DFT results

the gas-phase reaction ZrCp2Me2 → ZrCp2Me + Me | a collision-limit estimate on ωB97M(2)//PBE0-D3(BJ) (remark: not checked against measurements) | upper-bound log10 k(p→∞) at 200 °C, with k in s⁻¹: -9.9 | upper-bound log10 k(p→∞) at 300 °C, with k in s⁻¹: -5.0 | upper-bound log10 k(p→∞) at 400 °C, with k in s⁻¹: -1.5
gas-phase reaction RuH2(PF3)4 → RuH2(PF3)3 + PF3 | a collision-limit estimate on PBE0-D3(BJ) (remark: not checked against measurements) | upper-bound log10 k(p→∞) at 200 °C, with k in s⁻¹: -2.2 | upper-bound log10 k(p→∞) at 300 °C, with k in s⁻¹: 1.5 | upper-bound log10 k(p→∞) at 400 °C, with k in s⁻¹: 4.1
gas-phase reaction Al(SiH3)Cl2 → Al(SiH3)Cl + Cl | a collision-limit estimate on r2SCAN-D4//PBE0-D3(BJ) (remark: not checked against measurements) | upper-bound log10 k(p→∞) at 200 °C, with k in s⁻¹: -35.2 | upper-bound log10 k(p→∞) at 300 °C, with k in s⁻¹: -26.0 | upper-bound log10 k(p→∞) at 400 °C, with k in s⁻¹: -19.5
the gas-phase reaction Fe(CO)5 → Fe(CO)4 + CO | a collision-limit estimate on CCSD(T)//PBE0-D3(BJ) (remark: not checked against measurements; a ground state's spin is unsure; the program warned about an electronic state; a large T1 diagnostic) | upper-bound log10 k(p→∞) at 200 °C, with k in s⁻¹: -1.1 | upper-bound log10 k(p→∞) at 300 °C, with k in s⁻¹: 2.5 | upper-bound log10 k(p→∞) at 400 °C, with k in s⁻¹: 5.0